Simulation summary

- ordered KAlSe1.5S0.5 [P1, triclinic]: GGA-PBEsol calculated band gap 2.71 eV
- Cd1 K2 S3 Se1 Sn1 [Cm, monoclinic]: PET-MAD-S 1.6 (machine-learned potential) lowest zone-center optical phonon frequency (negative if imaginary) 55.07 cm-1
- ordered Zn2AsI0.5Br0.5 [I-4, tetragonal], biaxial ε∥ = +0.8%, (100) plane: HSE06 hybrid DFT calculated band gap 2.14 eV
- Cl1 O6 Rb2 Sc1 [Fm-3m, cubic]: HSE06 hybrid DFT volume per atom 11.7 Å^3/atom
- Cl4 In1 K1 [I41/a, tetragonal]: r²SCAN+rVV10 ΔEf -1.75 eV/atom
- LuScAu2O6 [P2/m], +4.5% biaxial strain in the (100) plane: r²SCAN+SOC strain energy 56.30 meV per atom, half-trace of the in-plane stress tensor (compression negative) 13.92 GPa
- Ba2CdWO6 [I4/m]: r2SCAN meta-GGA volume per atom 14.7 Å^3/atom
- ilmenite-type ZnSnO3, [0001] axis strained uniaxially by +2.4%: GGA-PBEsol strain energy 3.433 meV per atom, σ (uniaxial, tension positive) 4.038 GPa